Calculated properties

r2SCAN+rVV10 run on H-terminated Si(100)-(2×1) (one H per dimer atom), etch step H(g) → H (on the site's neighbour Si), with none of the surface's bonds parted (the first reaction of H• near the Si-Si back bond of (*O)(*Si)(*SiH)SiH; O inserted in one of its back bonds), 1.18 nm² surface cell (remark: this method missed its lab check on barriers; another bond may react more easily; no saddle was found; semilocal DFT tends to lower or remove radicals' barriers) finished: activation barrier (from the start of the path) = 0.00 eV
r2SCAN+rVV10 run on methylated amorphous SiO2 (a model of SiOCH), with 2.8 Si-CH3 and 1.4 OH per nm², reaction CH3O3S* + H* → MeSO3H at a full inhibitor layer of methanesulfonic acid (bound by MeSO3H + OH* → CH3SO3* + H2O; 0.7 per nm²), 1.45 nm² cell (remark: this method missed its lab check on layers' densities and losses; a lower path may exist; one patch of a glass that a learned potential made; the products lie above the transition state; the saddle may be that of another motion; the slab may have a lower form) finished: activation barrier = 1.08 eV
ωB97M-V//r2SCAN+rVV10 run on non-crystalline Si3N4 with 4.3 surface NH2 and 4.3 surface NH per square nanometer, reaction [C5H7O2]* + Mo(NtBu)2(NMe2)2 → NMe2* + [C5H7O2]Mo(NtBu)2(NMe2) (Mo(NtBu)2(NMe2)2 = bis(tert-butylimido)bis(dimethylamido)molybdenum) at a full inhibitor layer of acetylacetone (enol) (bound by Hacac + NH2* → C5H7O2* + NH3; 3.4 per nm²), less one molecule per cell,, 1.16 nm² supercell (remark: not checked against measurements; crowded by its periodic images; from a constrained structure, not a true saddle; its edge-sharing tetrahedra may be unusually reactive; one patch of a glass that a learned potential made; the slab has a lower form) finished: activation barrier (from the adsorbed state) = 4.47 eV